Task: estimate the HSE06 result for Cd$_{2}$SSe (space group Pmmn, No. 59).
Answer: energy relative to the I41/amd order -1.375 meV/atom